Computed values

At the r2SCAN+rVV10 level, CuTaO3 [R-3c] shows a net moment of 0.00 μB/atom.
According to r2SCAN+U, Cs5Ni2Cl9 [C2/m] has a density of 3.46 g/cm³ and an energy above competing phases of 44 meV/atom.
According to r²SCAN, FeRb3O2 [No. 136] has a largest atomic moment of 2.51 μB, a magnetisation of 0.00 T and a lead of parallel spins over the best other order of -5 meV per magnetic atom.
According to r2SCAN+U, Cr3Lu2O12 [No. 155] has a volume of 18.8 Å³/atom.
At the r²SCAN level, K2AgC2N2 [No. 139] shows a density of 2.34 g/cm³, an energy above competing phases of 285 meV/atom, a cohesive energy of 4.34 eV/atom and a states at Fermi level of 0.05 per eV per atom.
According to r2SCAN+U, Fe4Na3O7 [No. 1] has a largest atomic moment of 3.69 μB, a magnetisation of 0.00 T and a lead of parallel spins over the best other order of -226 meV per magnetic atom.
According to DD-r2SCANH with spin-orbit coupling, Li2CsBr3 [No. 71] has a calculated band gap of 7.22 eV.
At the r²SCAN level, Cr2Li10N7 [No. 148] shows a largest atomic moment of 0.46 μB, a magnetisation of 0.06 T, a size of the spin polarisation at Fermi level of 100 % and a lead of parallel spins over the best other order of 5 meV per magnetic atom.
At the r2SCAN+rVV10 level, CuHg2AsSe4 [Cm] shows an energy of formation of -0.18 eV/atom.
According to r²SCAN, Nb2LaNaO7 [No. 119] has a volume of 14.7 Å³/atom.
According to HSE06, GaYBa2O5 [No. 74] has a calculated band gap of 4.42 eV.
At the PBE level, Ga7CoEu2 [No. 38] shows a volume of 19.7 Å³/atom.
According to r²SCAN, HfMg2O4 [No. 74] has a net moment of 0.00 μB/atom.
According to HSEsol, ordered Mg0.8Cd0.2Te [No. 82] has a net moment of 0.00 μB/atom.
At the HSE06 level, LiAlC2O6 [No. 122] shows an energy of formation of -1.90 eV/atom.
At the r²SCAN level, AlCuTi2B5 [No. 63] (non-spin-polarized) shows a volume of 9.1 Å³/atom.